First-principles data

CrB-type tantalum monoboride, Nb_{Ta}, 12.5% Nb doping | r2SCAN+D3(BJ) | DOS near E_F (about ±0.4 eV) 0.199 states/eV per atom
NbMoS3Se in P1 | r2SCAN+D3(BJ) | DOS near E_F (about ±0.4 eV) 0.460 states/eV per atom